Calculated properties

The reaction [C2H3O2]* + HfCl4 → Cl* + [C2H3O2]HfCl3 at a full inhibitor layer of acetic acid (bound by AcOH + NH2* → C2H3O2* + NH3; 4.3 per nm²), less one molecule per cell, on amorphous Si3N4 with 4.3 NH2 and 4.3 NH per nm² (1.16 nm² cell) was studied in HSE06-D3(BJ)//r²SCAN+rVV10 (remark: not checked against measurements; its edge-sharing tetrahedra may be unusually reactive; one patch of a glass that a learned potential made; the slab has a lower form), where its transition-state energy referenced to the reactants at infinite separation equals 0.18 eV, its ΔE‡ (from the adsorbed state) equals 2.40 eV, its energy of the adsorbed products relative to the separated reactants equals -1.38 eV and its ΔE, separated reactants → separated products equals 0.01 eV.